## HfS$_5$TeZr$_2$ [P1]
rev-vdW-DF2 results
remark: doubtful
mean electron mass: 0.55 electron masses

## wurtzite GaP [P63mc], +1.12% shear strain between [1-100] and [11-20]
PBEsol+D3 results
remark: doubtful
mean electron mass: 0.18 electron masses
measured: unstrained GaP (zincblende, F-43m): electron mass 0.35 m_e (X minimum)

## As$_8$GeMg$_4$Sn$_3$ [P1], -1% [001] uniaxial strain
r2SCAN meta-GGA results
mean electron mass: 0.10 electron masses

## C$_5$H$_4$N$_2$O$_2$ [P2$_1$/m]
rVV10 results
remark: doubtful
mean electron mass: 2.95 electron masses

## C14H8Se2 [Pbca], at 1 GPa
HISS results
mean electron mass: 1.82 electron masses

## 3R-S$_2$W [R3m], +1.5% [1-100]/[11-20] shear strain
r2SCAN meta-GGA results
remark: doubtful
mean electron mass: 0.57 electron masses

## AsBi$_3$Rh$_4$Ti$_4$ [P-43m]
r2SCAN meta-GGA results
mean electron mass: 0.84 electron masses

## r-BN, at 4.5 GPa
DFT-LDA results
mean electron mass: 0.46 electron masses

## F$_4$Sn [C2/c], at 3 GPa
HISS results
mean electron mass: 0.53 electron masses

## Br$_5$ClCs$_2$Ti [I4mm]
r2SCAN meta-GGA results
remark: doubtful
mean electron mass: 2.34 electron masses

## FHg [I4/mmm]
HLE17 results
mean electron mass: 0.42 electron masses

## F$_2$O$_6$P$_2$Te [P-3]
r²SCAN+D3(BJ) results
mean electron mass: 1.18 electron masses

## Ge$_2$H$_8$N$_2$ [P2$_1$/c]
PBEsol+D3(BJ) results
mean electron mass: 0.65 electron masses

## C$_8$H$_6$Se$_2$ [P2$_1$/c]
DFT-LDA results
remark: doubtful
mean electron mass: 2.10 electron masses

## BrIN$_2$Zr$_2$ [Pmm2]
MN12-L results
mean electron mass: 0.51 electron masses

## PoBiBr [P3m1], +2% uniaxial strain along [11-20]
DFT-LDA results
mean electron mass: 0.12 electron masses